Calculated properties

r2SCAN meta-GGA gives N substituting for O (site 4 of 4) in ZnSiO3 (Imm2) (16.7% N) a total magnetization of the cell of 1 μ_B and a maximum local spin moment of 0.537 μ_B.
GGA-PBE gives the (010) surface of NiAg2Cu2Al5 (Cm) (4.1 Å film) a work function of 4.39 eV.